First-principles data

| Compound | Symmetry | Case | Theory | Result |
|---|---|---|---|---|
| InGa$_5$P$_5$Sb | P3m1, trigonal | (0001)-plane biaxial strain: +1.2% | r2SCAN+SOC | energy relative to the unstrained cell 3.472 meV/atom; mean in-plane stress, positive in tension 2.006 GPa |
| Mg$_2$CdZnTe$_4$ | Cm, monoclinic | -1.5% uniaxial deformation along [010] | r²SCAN | energy relative to the unstrained cell 1.018 meV/atom; uniaxial stress, positive in tension -0.669 GPa |
| TiSi2-type RuAl$_2$ | - | (100)-plane biaxial strain: +0.5% | r²SCAN | energy relative to the unstrained cell 0.876 meV/atom; mean in-plane stress, positive in tension 2.023 GPa |
| Zn$_2$GaPN$_4$ | I$\bar{4}$, tetragonal | (001)-plane biaxial strain: +1% | r2SCAN+D4 | energy relative to the unstrained cell 1.669 meV/atom; mean in-plane stress, positive in tension 2.519 GPa |
| SnHfO3 | R3m | -4.5% biaxial strain in the (0001) plane | r²SCAN | energy relative to the unstrained cell 57.51 meV/atom; mean in-plane stress, positive in tension -14.56 GPa |
| dicopper tin trisulfide | Imm2, orthorhombic | (001) biaxial strain, ε$_∥$ = +2%, ε$_⊥$ = 0 | MACE-MPA-0 (machine-learned potential) | energy relative to the unstrained cell 6.433 meV/atom; mean in-plane stress, positive in tension 2.403 GPa |
| Ge$_2$S$_3$ | R$\bar{3}$, rhombohedral | -2% uniaxial deformation along [0001] | r2SCAN+rVV10 | energy relative to the unstrained cell 0.355 meV/atom; uniaxial stress, positive in tension -0.294 GPa |
| AlSb | F-43m | -3.6% biaxial strain in the (001) plane | r²SCAN | energy relative to the unstrained cell 22.75 meV/atom; mean in-plane stress, positive in tension -3.571 GPa |
| hexagonal tricobalt nitride | - | uniaxially strained by +1.5% along [0001], zero transverse strain | MACE-MPA-0 (machine-learned potential) | energy relative to the unstrained cell 1.898 meV/atom; uniaxial stress, positive in tension 4.228 GPa |
| calcium tungsten oxide | I4$_1$/a, tetragonal | +1.12% shear deformation between [110] and [001] | r²SCAN | energy relative to the unstrained cell 0.174 meV/atom; shear stress 0.384 GPa |
| Mg$_2$SeTe | R$\bar{3}$m, rhombohedral | (0001)-plane biaxial strain: -0.8% | PBEsol | energy relative to the unstrained cell 1.353 meV/atom; mean in-plane stress, positive in tension -0.961 GPa |
| Al$_4$P$_3$Sb | Amm2, orthorhombic | -2.4% uniaxial deformation along [100] | GFN1-xTB (tight binding) | energy relative to the unstrained cell 4.038 meV/atom; uniaxial stress, positive in tension -2.492 GPa |